Simulation summary

aqueous oxidation of the Si-Si bond of SiH2(OH)-SiH2CH3 (a cluster model of carbon-doped silicon) by H2O2, multistep oxidation in 1 M etchant with 3 extra explicit solvent waters by ωB97M-V/C-PCM//B3LYP-D4 (remark: this method missed its lab check) => Gibbs energy change ΔG for forming the prereaction complex from the separated reactants at 25 °C 27.4 kJ mol⁻¹, first transition-state Gibbs energy referenced to infinitely separated reactants (silicon–oxygen bond formation and 2 hydrogen transfers, 25 °C) 92.7 kJ mol⁻¹, G_rel of the intermediate (adduct, 25 °C, separated reactants as reference) 92.9 kJ mol⁻¹, relative Gibbs energy of TS2 at 25 °C (forming Si-O, breaking Si-Si and O-O, transferring H, separated reactants = 0) 113.6 kJ mol⁻¹, relative Gibbs energy of the post-reaction complex (25 °C, separated reactants as zero) -532.4 kJ mol⁻¹
OH⁻-mediated Si–N bond breaking in the Si(OH)3-N(SiH3)2 cluster model of silicon nitride in water, explicit solvation by 3 further H2O, 1 mol dm⁻³ etchant, by an associative mechanism by DLPNO-CCSD(T)/CBS//B3LYP-D4 plus ωB97M-V/SMD solvation (remark: this method missed its lab check) => Gibbs energy change ΔG for forming the prereaction complex from the separated reactants at 25 °C -16.8 kJ mol⁻¹, Gibbs free energy difference ΔG at 25 °C of transition state 1 (Si-O formation accompanied by H transfer) with respect to the sum of the isolated reactants 50.5 kJ mol⁻¹, G_rel of the intermediate (adduct, 25 °C, separated reactants as reference) 16.2 kJ mol⁻¹, ΔG(TS2, Si–N cleavage + H transfer) vs. separated reactants at 25 °C 53.0 kJ mol⁻¹, relative Gibbs energy of the post-reaction complex (25 °C, separated reactants as zero) -35.0 kJ mol⁻¹
the aqueous cleavage of the Si-Si bond of Si(SiH3)2(OH)-SiH3 (a cluster model of silicon) by water, 2 further explicit waters, in pure water, direct path with no adduct by DLPNO-CCSD(T)/CBS//B3LYP-D4 plus ωB97M-V/SMD solvation (remark: this method missed its lab check) => Gibbs energy change ΔG for forming the prereaction complex from the separated reactants at 25 °C 18.6 kJ mol⁻¹, ΔGTS vs. isolated reactants (Si–O formation + Si–Si scission + 4 H transfers, T = 25 °C) 136.9 kJ mol⁻¹, relative Gibbs energy of the post-reaction complex (25 °C, separated reactants as zero) -65.0 kJ mol⁻¹
aqueous wet-etch step in which HF breaks the Ge-H bond of GeH(GeH3)2-H (a cluster model for germanium), with 4 extra water molecules treated explicitly, 1 mol L⁻¹ etchant, direct pathway involving no adduct by r2SCAN-D4/SMD//B3LYP-D4 (remark: this method missed its lab check) => Gibbs energy change ΔG for forming the prereaction complex from the separated reactants at 25 °C 25.8 kJ mol⁻¹, Gibbs free energy of activation for Ge–F bond formation, Ge–H bond cleavage and 5 H transfers at 25 °C relative to the separated reactants 125.8 kJ mol⁻¹, relative Gibbs energy of the post-reaction complex (25 °C, separated reactants as zero) 25.9 kJ mol⁻¹
nucleophilic cleavage by F⁻ of the Si–N bond in the Si(NH2)2(OH)-NH2 cluster model of Si3N4 in aqueous media, explicit solvation by 3 further H2O, 1 mol dm⁻³ etchant, by an associative mechanism by LC-ωPBE-D3(BJ)/SMD//B3LYP-D4 (remark: this method missed its lab check) => Gibbs energy change ΔG for forming the prereaction complex from the separated reactants at 25 °C 20.0 kJ mol⁻¹, ΔG of TS1 for Si-F bond formation at 25 °C with respect to the separate reactants 65.0 kJ mol⁻¹, ΔG of the first intermediate (adduct) vs. separated reactants at 25 °C 50.0 kJ mol⁻¹, G_rel of the 2nd TS (H transfer, 25 °C, reference: reactants at infinite separation) 53.3 kJ mol⁻¹, ΔG of the second intermediate vs. separated reactants (adduct, 25 °C) 40.0 kJ mol⁻¹, ΔG(isolated reactants → TS3) at 25 °C with Si-N bond breaking and H transfer in TS3 48.2 kJ mol⁻¹
the aqueous cleavage of the Si-N bond of SiF3-N(SiH3)2 (a cluster model of silicon nitride) by HF, 3 further explicit waters, etchant at 1 mol/L, associative path by DLPNO-CCSD(T)/CBS//B3LYP-D4 plus ωB97M-V/SMD solvation (remark: this method missed its lab check) => Gibbs energy change ΔG for forming the prereaction complex from the separated reactants at 25 °C 35.8 kJ mol⁻¹, first transition-state Gibbs energy referenced to infinitely separated reactants (silicon–fluorine bond formation and 2 hydrogen transfers, 25 °C) 46.1 kJ mol⁻¹, ΔG of the first intermediate (adduct) vs. separated reactants at 25 °C 13.6 kJ mol⁻¹, G_rel of the 2nd TS (H transfer, 25 °C, reference: reactants at infinite separation) 32.8 kJ mol⁻¹, ΔG of the second intermediate vs. separated reactants (adduct, 25 °C) 4.6 kJ mol⁻¹, Gibbs free energy of TS3 (Si-O bond formation) relative to the separated reactants at 25 °C 21.0 kJ mol⁻¹
Si–Ge bond cleavage in SiH2(GeH3)-GeH3 (a cluster model of SiGe) by HF in aqueous solution, explicit solvation by 3 further H2O, 1 mol dm⁻³ etchant, by an associative mechanism by ωB97M-V/C-PCM//B3LYP-D4 (remark: this method missed its lab check) => Gibbs energy change ΔG for forming the prereaction complex from the separated reactants at 25 °C 44.4 kJ mol⁻¹, ΔG of the first intermediate (adduct) vs. separated reactants at 25 °C 94.1 kJ mol⁻¹, ΔG of TS2 vs. separated reactants (Si–Ge cleavage, 25 °C) 108.5 kJ mol⁻¹, Gibbs free energy of the second intermediate (bond cleaved, new group on the central atom) relative to the separated reactants at 25 °C 101.7 kJ mol⁻¹, relative Gibbs energy of the post-reaction complex (25 °C, separated reactants as zero) -30.9 kJ mol⁻¹
water attack facilitated by H2SO4(aq) on the SiN_x model cluster Si(NHSiH3)2F-NHSiH3 with rupture of the Si–N bond, explicit solvation by 3 extra waters, 1 molar etchant in preassociated form, associative channel by LC-ωPBE-D3(BJ)/SMD//B3LYP-D4 (remark: this method missed its lab check) => Gibbs energy change ΔG for forming the prereaction complex from the separated reactants at 25 °C 26.7 kJ mol⁻¹, ΔG of the first intermediate (adduct) vs. separated reactants at 25 °C -0.5 kJ mol⁻¹, G_rel of the 2nd TS (H transfer, 25 °C, reference: reactants at infinite separation) 9.7 kJ mol⁻¹, ΔG of the second intermediate vs. separated reactants (adduct, 25 °C) 4.4 kJ mol⁻¹, Gibbs free energy of TS3 (Si-O bond formation) relative to the separated reactants at 25 °C 26.3 kJ mol⁻¹, G_rel of the 3rd intermediate (adduct, T = 25 °C, zero at isolated reactants) -13.0 kJ mol⁻¹
aqueous cleavage of the Si-O bond of Si(C3H7)(OH)2-OSiH3 (a cluster model of a low-k film or a silane's monolayer) by OH⁻, explicit solvation by 3 further H2O, 1 mol dm⁻³ etchant, by an associative mechanism by ωB97M-V/C-PCM//B3LYP-D4 (remark: this method missed its lab check) => Gibbs energy change ΔG for forming the prereaction complex from the separated reactants at 25 °C -9.8 kJ mol⁻¹, ΔG of TS1 for Si-O bond formation at 25 °C with respect to the separate reactants 43.3 kJ mol⁻¹, G_rel of the intermediate (adduct, 25 °C, separated reactants as reference) 26.8 kJ mol⁻¹, ΔG of TS2 vs. separated reactants (Si–O cleavage, 25 °C) 36.4 kJ mol⁻¹, relative Gibbs energy of the post-reaction complex (25 °C, separated reactants as zero) -15.4 kJ mol⁻¹
the aqueous cleavage of the Sn-O bond of Sn(OH)3-OSn(OH)3 (a cluster model of SnO2) by two HF, 3 further explicit waters, etchant at 1 mol/L, its parts already together, a path on which the metal first binds the new group by r2SCAN-D4/SMD//B3LYP-D4 (remark: this method missed its lab check; includes the metal's uptake of water; the metal may hold too few waters; forms with a further bridge, which can be much lower, were left out) => Gibbs energy change ΔG for forming the prereaction complex from the separated reactants at 25 °C -90.4 kJ mol⁻¹, Gibbs free energy difference ΔG at 25 °C of transition state 1 (Sn-F formation accompanied by H transfer) with respect to the sum of the isolated reactants -81.0 kJ mol⁻¹, free-energy difference at 25 °C (first intermediate, with the bond intact and a non-water entering group attached to the metal, minus separated reactants) -146.0 kJ mol⁻¹, Gibbs free energy of TS2 (Sn–F bond formation with H transfer) relative to the separated reactants at 25 °C -99.9 kJ mol⁻¹, ΔG of the second intermediate vs. separated reactants (bond intact, new ligand other than H2O on the metal, 25 °C) -171.1 kJ mol⁻¹, TS3 free energy vs. free reactants (Sn-O bond rupture, 25 °C) -104.1 kJ mol⁻¹
the aqueous cleavage of the Si-O bond of SiF3-OSi(OH)3 (a cluster model of SiO2) by OH⁻ with N(CH3)4⁺, 3 further explicit waters, etchant at 1 mol/L, its parts already together, associative path by ωB97M-V/SMD//B3LYP-D4 (remark: this method missed its lab check) => Gibbs energy change ΔG for forming the prereaction complex from the separated reactants at 25 °C -34.7 kJ mol⁻¹, Gibbs free energy difference ΔG at 25 °C of transition state 1 (Si-O formation accompanied by H transfer) with respect to the sum of the isolated reactants -30.2 kJ mol⁻¹, ΔG of the first intermediate (adduct) vs. separated reactants at 25 °C -96.5 kJ mol⁻¹, free energy of the second transition state (formation of the Si–O bond) relative to the isolated reactants at 25 °C -59.1 kJ mol⁻¹, ΔG of the second intermediate vs. separated reactants (adduct, 25 °C) -66.9 kJ mol⁻¹, TS3 Gibbs energy vs. free reactants (3 H transfers, 25 °C) -27.3 kJ mol⁻¹
reaction [In(OH)3–NH2]⁻(aq) + HCl(aq) (In–N cleavage, cluster model of InN in alkali), microsolvated by 3 additional H2O, c(preassociated etchant) = 1 mol/L, entering ligand first adds to the metal center by LC-ωPBE-D3(BJ)/SMD//B3LYP-D4 (remark: this method missed its lab check; includes the metal's uptake of water; the metal may hold too few waters) => Gibbs energy change ΔG for forming the prereaction complex from the separated reactants at 25 °C -122.2 kJ mol⁻¹, ΔG of TS1 for In-Cl bond formation at 25 °C with respect to the separate reactants -108.1 kJ mol⁻¹, relative free energy of the pre-cleavage intermediate carrying a new non-aqua ligand on the metal (25 °C, sum of isolated reactants set to zero) -137.0 kJ mol⁻¹, ΔG of TS2 vs. separated reactants (In–N cleavage, 25 °C) -98.9 kJ mol⁻¹, relative Gibbs energy of the post-reaction complex (25 °C, separated reactants as zero) -114.4 kJ mol⁻¹
NH4⁺-assisted cleavage by F⁻ of the Si–O bond in a Si(OH)3-OSi(OH)3 cluster representing SiO2 in water, explicit solvation by 3 extra waters, 1 molar etchant in preassociated form, associative channel by r2SCAN-D4/SMD//B3LYP-D4 (remark: this method missed its lab check) => Gibbs energy change ΔG for forming the prereaction complex from the separated reactants at 25 °C -10.9 kJ mol⁻¹, ΔG of TS1 for Si-F bond formation at 25 °C with respect to the separate reactants 22.6 kJ mol⁻¹, G_rel of the intermediate (adduct, 25 °C, separated reactants as reference) 6.4 kJ mol⁻¹, ΔG of TS2 vs. separated reactants (Si–O cleavage, 25 °C) 42.1 kJ mol⁻¹, relative Gibbs energy of the post-reaction complex (25 °C, separated reactants as zero) 7.6 kJ mol⁻¹
reaction of H3O⁺(aq) with the Nb2O5 model cluster NbO(OH)2-ONbO(OH)2 that hydrolyzes the Nb–O bond, 3 extra explicit H2O, [etchant] = 1 M, hydrolysis pathway by PBE0-D3(BJ)/SMD//B3LYP-D4 (remark: this method missed its lab check; includes the metal's uptake of water; the metal may hold too few waters; forms with a further bridge, which can be much lower, were left out) => Gibbs energy change ΔG for forming the prereaction complex from the separated reactants at 25 °C -7.4 kJ mol⁻¹, relative Gibbs energy of the post-reaction complex (25 °C, separated reactants as zero) 34.3 kJ mol⁻¹
aqueous cleavage of the Ti-N bond of Ti(OH)3-NHTi(OH)3 (a cluster model of the oxidised surface of a nitride of Ti) by HF2⁻ with NH4⁺, microsolvated by 3 additional H2O, c(preassociated etchant) = 1 mol/L, entering ligand first adds to the metal center by ωB97M-V/SMD//B3LYP-D4 (remark: this method missed its lab check; includes the metal's uptake of water; the metal may hold too few waters; forms with a further bridge, which can be much lower, were left out) => Gibbs energy change ΔG for forming the prereaction complex from the separated reactants at 25 °C -5.1 kJ mol⁻¹, Gibbs free energy difference ΔG at 25 °C of transition state 1 (Ti-F formation accompanied by H transfer) with respect to the sum of the isolated reactants 3.7 kJ mol⁻¹, free-energy difference at 25 °C (first intermediate, with the bond intact and a non-water entering group attached to the metal, minus separated reactants) -58.4 kJ mol⁻¹, free energy of the second transition state (formation of the Ti–F bond) relative to the isolated reactants at 25 °C -30.1 kJ mol⁻¹, ΔG of the second intermediate vs. separated reactants (bond intact, new ligand other than H2O on the metal, 25 °C) -79.3 kJ mol⁻¹, TS3 free energy vs. free reactants (Ti-N bond rupture, 25 °C) -50.9 kJ mol⁻¹
aqueous reaction Zn(OH)(H2O)2-OGa(OH)2(H2O) + H3PO4 (Zn-O scission, cluster model of In, Ga, Zn or Sn oxide, e.g. IGZO, ITO), 3 extra explicit H2O, [etchant] = 1 M, incoming ligand coordinates to the metal first by LC-ωPBE-D3(BJ)/SMD//B3LYP-D4 (remark: this method missed its lab check; includes the metal's uptake of water; the metal may hold too few waters; forms with a further bridge, which can be much lower, were left out) => Gibbs energy change ΔG for forming the prereaction complex from the separated reactants at 25 °C -39.7 kJ mol⁻¹, ΔG of TS1 for Zn-O bond formation at 25 °C with respect to the separate reactants -31.4 kJ mol⁻¹, relative free energy of the pre-cleavage intermediate carrying a new non-aqua ligand on the metal (25 °C, sum of isolated reactants set to zero) -59.2 kJ mol⁻¹, ΔG of TS2 vs. separated reactants (Zn–O cleavage, 25 °C) -46.6 kJ mol⁻¹, relative Gibbs energy of the post-reaction complex (25 °C, separated reactants as zero) -49.8 kJ mol⁻¹
splitting of the silicon model compound Si(SiH3)F2-SiH3 at the Si-Si bond by the HF2⁻ anion in water, explicit solvation by 3 further H2O, 1 mol dm⁻³ etchant, by an associative mechanism by PBE0-D3(BJ)/SMD//B3LYP-D4 (remark: this method missed its lab check) => Gibbs energy change ΔG for forming the prereaction complex from the separated reactants at 25 °C 28.5 kJ mol⁻¹, ΔG of the first intermediate (adduct) vs. separated reactants at 25 °C 4.1 kJ mol⁻¹, Gibbs free energy of TS2 (Si–F bond formation with H transfer) relative to the separated reactants at 25 °C 42.2 kJ mol⁻¹, ΔG of the second intermediate vs. separated reactants (adduct, 25 °C) 32.7 kJ mol⁻¹, Gibbs energy of the third transition state relative to the separated reactants (Si-Si breaks, 25 °C) 68.1 kJ/mol, relative Gibbs energy of IM3 at 25 °C (bond broken, new group bound to the center, separated reactants = 0) 35.1 kJ mol⁻¹
aqueous cleavage of the Si-O bond of SiF2-O in the ring SiF2O(SiH2O)4 (a cluster model of SiO2) by HF2⁻, explicit solvation by 3 further H2O, 1 mol dm⁻³ etchant, by an associative mechanism by PBE0-D3(BJ)/SMD//B3LYP-D4 (remark: this method missed its lab check) => Gibbs energy change ΔG for forming the prereaction complex from the separated reactants at 25 °C 27.3 kJ mol⁻¹, ΔG of TS1 for Si-F bond formation at 25 °C with respect to the separate reactants 34.0 kJ mol⁻¹, ΔG of the first intermediate (adduct) vs. separated reactants at 25 °C 2.5 kJ mol⁻¹, Gibbs free energy of TS2 (Si–F bond formation with H transfer) relative to the separated reactants at 25 °C 33.9 kJ mol⁻¹, ΔG of the second intermediate vs. separated reactants (adduct, 25 °C) 8.0 kJ mol⁻¹, G_rel of the 3rd intermediate (adduct, T = 25 °C, zero at isolated reactants) 1.3 kJ mol⁻¹
cleavage of the Si–N bond in the silicon nitride model cluster Si(NH2)3-NH2 by aqueous HF2⁻ in the presence of NH4⁺, explicit solvation by 3 extra waters, 1 molar etchant in preassociated form, associative channel by ωB97M-V/SMD//B3LYP-D4 (remark: this method missed its lab check) => Gibbs energy change ΔG for forming the prereaction complex from the separated reactants at 25 °C 9.9 kJ mol⁻¹, ΔG of TS1 for Si-F bond formation at 25 °C with respect to the separate reactants 26.2 kJ mol⁻¹, ΔG of the first intermediate (adduct) vs. separated reactants at 25 °C -27.2 kJ mol⁻¹, G_rel of the 2nd TS (H transfer, 25 °C, reference: reactants at infinite separation) -13.4 kJ mol⁻¹, ΔG of the second intermediate vs. separated reactants (adduct, 25 °C) -35.7 kJ mol⁻¹, TS3 free energy vs. free reactants (Si-N bond rupture, 25 °C) -13.1 kJ mol⁻¹
H3PO4-assisted hydrolysis of the Si–O bond in the SiO2 cluster model Si(OH)3-OSi(OH)3 in aqueous solution, explicit solvation by 3 further H2O, 1 mol dm⁻³ etchant, by an associative mechanism by ωB97M-V/C-PCM//B3LYP-D4 (remark: this method missed its lab check) => Gibbs energy change ΔG for forming the prereaction complex from the separated reactants at 25 °C -0.6 kJ mol⁻¹, ΔG of TS1 for Si-O bond formation at 25 °C with respect to the separate reactants 55.0 kJ mol⁻¹, ΔG of the first intermediate (adduct) vs. separated reactants at 25 °C 53.9 kJ mol⁻¹, free energy of TS3 with respect to the isolated reactants at 25 °C for Si–O bond cleavage with 2 hydrogen transfers 92.1 kJ mol⁻¹, relative Gibbs energy of the post-reaction complex (25 °C, separated reactants as zero) 17.0 kJ mol⁻¹
reaction of H3O⁺(aq) with the GeTe model cluster GeH2(OH)-TeGeH3 that hydrolyzes the Ge–Te bond, with 3 extra water molecules treated explicitly, 1 mol L⁻¹ etchant, direct pathway involving no adduct by LC-ωPBE-D3(BJ)/SMD//B3LYP-D4 (remark: this method missed its lab check; probably too high, as the hydronium must stay beside the bond) => Gibbs energy change ΔG for forming the prereaction complex from the separated reactants at 25 °C 21.7 kJ mol⁻¹, Gibbs energy of the first transition state relative to the separated reactants (3 H transfers, 25 °C) 103.1 kJ/mol, free energy ΔG_int at 25 °C of the reaction intermediate prior to bond scission relative to the free reactants 91.9 kJ mol⁻¹, Gibbs energy of the second transition state relative to the separated reactants (Ge-O forms and Ge-Te breaks, 25 °C) 101.0 kJ/mol, relative Gibbs energy of the post-reaction complex (25 °C, separated reactants as zero) 53.9 kJ mol⁻¹
the aqueous cleavage of the Si-Si bond of SiH(OH)-SiH2 in the ring SiH(OH)(SiH2)4 (a cluster model of amorphous silicon) by water, 3 further explicit waters, in pure water, direct path with no adduct by ωB97M-V/SMD//B3LYP-D4 (remark: this method missed its lab check) => Gibbs energy change ΔG for forming the prereaction complex from the separated reactants at 25 °C 13.5 kJ mol⁻¹, Gibbs energy of activation Δ‡G at 25 °C for step 1 (silicon–oxygen bond formation, silicon–silicon bond cleavage and hydrogen transfer) referenced to the separated reactants 85.5 kJ mol⁻¹, Gibbs energy with respect to the infinitely separated reactants of the intermediate with the bond cleaved and a new group attached to the centre at 25 °C 63.7 kJ mol⁻¹, Gibbs free energy of TS2 (2 H transfers) relative to the separated reactants at 25 °C 68.9 kJ mol⁻¹, relative Gibbs energy of the post-reaction complex (25 °C, separated reactants as zero) -90.5 kJ mol⁻¹
aqueous cleavage of the Si-N bond of Si(SiH3)(NH2)2-NHSiH3 (a cluster model of silicon-rich nitride) by OH⁻, explicit solvation by 3 further H2O, 1 mol dm⁻³ etchant, by an associative mechanism by ωB97M-V/C-PCM//B3LYP-D4 (remark: this method missed its lab check) => Gibbs energy change ΔG for forming the prereaction complex from the separated reactants at 25 °C 37.8 kJ mol⁻¹, ΔG of TS1 for Si-O bond formation at 25 °C with respect to the separate reactants 49.4 kJ mol⁻¹, G_rel of the intermediate (adduct, 25 °C, separated reactants as reference) 20.1 kJ mol⁻¹, ΔG(TS2, Si–N cleavage + H transfer) vs. separated reactants at 25 °C 55.2 kJ mol⁻¹, relative Gibbs energy of the post-reaction complex (25 °C, separated reactants as zero) -19.0 kJ mol⁻¹
the aqueous cleavage of the Si-C bond of Si(OSiH3)3-CH3 (a cluster model of a low-k organosilicate) by OH⁻, 3 further explicit waters, etchant at 1 mol/L, associative path by r2SCAN-D4/SMD//B3LYP-D4 (remark: this method missed its lab check) => Gibbs energy change ΔG for forming the prereaction complex from the separated reactants at 25 °C 36.6 kJ mol⁻¹, ΔG of TS1 for Si-O bond formation at 25 °C with respect to the separate reactants 57.8 kJ mol⁻¹, G_rel of the intermediate (adduct, 25 °C, separated reactants as reference) 23.6 kJ mol⁻¹, relative free energy of TS2 at 25 °C (Si-C cleavage and H transfer, separated reactants taken as zero) 130.5 kJ mol⁻¹, relative Gibbs energy of the post-reaction complex (25 °C, separated reactants as zero) -107.0 kJ mol⁻¹